* (2×1) Si(100) with H on every dimer atom, one each, etch step (*Si)2(*SiH)SiF + H2O(g) → (*Si)2SiF(OH) + *SiH2 (H2O breaking the Si-Si dimer bond), cell area 1.18 nm²: HSE06-D3(BJ)//r2SCAN+rVV10 (remark: not checked against measurements) adsorption energy before reaction (negative if bound) -0.24 eV, reaction energy (from the separated reactants to the product) -0.99 eV
* α-cristobalite SiO2(101) with 4.9 F per nm², ligand transfer F* + BCl3 → Cl* + BFCl2, which hands Cl to a top Si atom (originally bonded to 3 O and 1 F), 1.63 nm² cell: rev-vdW-DF2//r2SCAN+rVV10 (remark: not checked against measurements) adsorption energy before reaction (negative if bound) -0.27 eV, reaction energy (from the separated reactants to the separated products) -0.07 eV, reaction energy (from the separated reactants to the adsorbed products, before desorption) -0.33 eV, desorption energy of the gaseous product 0.26 eV